Computed values

Os2Al3 (I4/mmm), jump of one host Al atom into a neighboring Al vacancy, 2.68 Å jump with fractional vector -0.5, -0.5, 0.11, from the 4e Al site to an equivalent one | RPBE (remark: not checked against measurements) | saddle-point energy relative to the initial state: 0.87 eV
the reaction N(CH3)2* + H2O* → HN(CH3)2* + OH* on W(110) | optB88-vdW//rev-vdW-DF2 (remark: not checked against measurements) | ΔE$_{rxn}$ (species adsorbed separately): -0.63 eV
an adlayer of CH3C on Rh(211), 1.07 nm² cell | RPBE//rev-vdW-DF2 (remark: the surface itself rearranges; a forced packing, past saturation) | mean energy of formation per adsorbate from CH$_4$(g) and H$_2$(g) at 13.1 per nm²: 3.65 eV
regular O atom near the interface of amorphous Al2O3 on ZnO(11-20), 1.3 Å into the amorphous Al2O3 from interface 2, total charge +1, reaction: O-H → H on another O, sought towards the channel's middle | r2SCAN meta-GGA (remark: one path at one site in one model; the reactants have a lower arrangement; only H's modes are counted; not checked against measurements) | ZPE correction to the forward barrier (H): -0.125 eV | ΔE$_{ZPE}$‡ (forward, D): -0.089 eV | ΔZPE of the reverse barrier with hydrogen: -0.142 eV | change in reverse barrier height due to zero-point energy, D case: -0.100 eV | ZPE correction to the reaction energy (H): 0.017 eV | zero-point vibrational energy (ZPVE) correction to the energy of reaction, deuterium case: 0.012 eV
gaseous InCl2(PH3)⁻, singlet, anion of: dichloro(phosphine)indium | ωB97X-D3(BJ) | stockholder (Hirshfeld) charge on In: 0.02 e | algebraically smallest Hirshfeld charge of an individual chlorine atom: -0.50 e | most positive stockholder (Hirshfeld) charge of any Cl atom: -0.48 e | total Hirshfeld charge q of the PH3 moiety: -0.04 e
bare Cu2O(111), ordered monolayer of the carboxylic acid C12H24O2 (R-COOH → RCOO* + H*, R = undecyl, H* on a surface anion), 4.84 molecules per nm², 3 per cell | rev-vdW-DF2 (remark: a non-stoichiometric surface may be more stable; not every molecule is bonded to the surface; protons moved, so the layer isn't quite the equation's product; includes a rearrangement of the surface) | number of gauche defects in the chains: 0 per cell | mean number of adsorbate–substrate bonds: 0.67 per molecule | average O–Cu bond length (molecule–surface): 1.87 Å
CoSi$_2$ (Fm-3m, no. 225), fluorite structure, uniaxial tension along [110], all other stress components relaxed | GGA-PBEsol (remark: past the first instability in r2SCAN) | σ$_{true}$ at 14.4% tensile strain: 27.4 GPa | σ$_{true}$ at 15% tensile strain: 27.4 GPa | σ$_{true}$ at 15.3% tensile strain: 25.6 GPa | σ$_{true}$ at 15.6% tensile strain: 25.0 GPa | σ$_{true}$ at 16.2% tensile strain: 24.3 GPa | σ$_{true}$ at 17.5% tensile strain: 23.2 GPa
SiO$_2$(101) (α-cristobalite, single SiOH: 4.9 nm⁻²), N atom (in C7H11HfN; bonded to 2 C and Hf; accepting an H bond from O) of the adsorbed product of the step O-Hf(C5H5)(NMe2)2* + H → O-Hf(C5H5)(NMe2)* + HNMe2 (earlier: HfCp(NMe2)3 binds at O-H and loses NMe2 as HNMe2), surface concentration Γ = 0.61 nm⁻² | r2SCAN on r2SCAN+rVV10 geometries (remark: the product may have lower forms) | N Bader charge (ground state): -1.28 e | Bader charge of N with the core hole (hole charge included): -1.20 e | screening electrons gained by the adsorbate with the core hole (Bader count, which overstates charge transfer): 0.18
gas-phase ligand exchange between Ti(CH$_3$)Cl$_3$ and Si$_2$H$_6$ to form TiHCl$_3$ and CH$_3$SiH$_2$SiH$_3$ | ωB97M-V//ωB97X-D3(BJ) (remark: not checked against measurements) | ΔH$_r$(T = 298 K): 18.5 kJ/mol | Gibbs free energy of reaction at 100 °C and 1 bar: 13.1 kJ/mol | Gibbs free energy of reaction at 200 °C and 1 bar: 11.9 kJ/mol | Gibbs free energy of reaction at 300 °C and 1 bar: 10.8 kJ/mol | Gibbs free energy of reaction at 400 °C and 1 bar: 9.8 kJ/mol
wurtzite GaN co-doped with Mg (16.7% of cation sites) and Ge (16.7% of cation sites), stress-free, Ga$_{32}$Mg$_8$Ge$_8$N$_{48}$ SQS supercell, one configuration, monodomain | r2SCAN+rVV10 | frozen-ion piezoelectric constant e33: -0.74 C/m² | ionic contribution to the piezoelectric coefficient e33: 1.62 C/m² | clamped-ion elastic modulus C33: 438 GPa
acetone adsorbed on bare anatase TiO2(101), intact molecule, surface coverage 0.86 nm^-2 | r2SCAN+rVV10 | electronic adsorption energy ΔE$_{ads}$, exothermic negative: -1.19 eV
cubic SrTiO$_3$ (Pm-3m, no. 221), Cu at the Sr position | r2SCAN with HSE06 band edges (remark: less sure for a partly filled d or f shell; the host's gap is unsure; this method missed its lab check) | (+1/0) CTL above the VBM: 1.35 eV | (+1/0) CTL below the CBM: 1.98 eV | (0/−1) CTL above the VBM: 2.30 eV | (0/−1) CTL below the CBM: 1.03 eV
a-In$_2$O$_3$, O atom (bonded to 4 In at 2.06 to 2.37 Å), pristine structure from quench run 3 | HSE06 on r2SCAN geometries (remark: such values missed their lab check; a learned potential made the glass; the sign means little, as η is near 1) | C_Q(¹⁷O): 3.34 MHz
SiH$_3$Cl(a) → SiH$_2$Cl(a) + H(a) on NiSi(111)-Ni/Si | harmonic transition-state theory on rev-vdW-DF2 (remark: this method missed its lab check on barriers; the saddle is mainly another motion than the bond's breaking) | decadic logarithm of the forward rate coefficient in s⁻¹ at 200 °C: 9.8 | decadic logarithm of the forward rate coefficient in s⁻¹ at 300 °C: 10.1 | decadic logarithm of the forward rate coefficient in s⁻¹ at 400 °C: 10.3 | log10 k$_b$ (s⁻¹ per site, unit coverages) at 300 °C: 0.1 | log10 of the reactive sticking probability at 300 °C: -2.0
amorphous InGaZnO4 (cooled at 270 K/ps), Zn atom (neighbours O at 1.90, 2.01 and 2.06 Å; nearest metal Ga at 2.78 Å; 1.9 Å from the defect) at an O vacancy (charge +1; the missing O was bonded to 1 In and 3 Zn; nearest metals In at 1.6 Å, Zn at 1.9 Å, Zn at 2.3 Å, Zn at 2.4 Å and Ga at 3.6 Å) | LAK on r2SCAN geometries (remark: a learned potential made the glass; this form is never the stable one in HSE06) | spin-up minus spin-down s-electron count in the atomic PAW sphere: 0.031 electrons | on-site p spin magnetisation within the PAW radius: 0.034 electrons | d contribution to the atomic spin moment inside the PAW sphere: 0.007 electrons
reaction SiOCH$_3$(a) → CH$_3$O(a) + Si(a) on NbSi$_2$(10-12) (Si termination) | harmonic transition-state theory on rev-vdW-DF2 (remark: this method missed its lab check on barriers) | decadic logarithm of the forward rate coefficient in s⁻¹ at 200 °C: 2.5 | decadic logarithm of the forward rate coefficient in s⁻¹ at 300 °C: 4.1 | decadic logarithm of the forward rate coefficient in s⁻¹ at 400 °C: 5.2 | log10 k$_b$ (s⁻¹ per site, unit coverages) at 300 °C: 4.1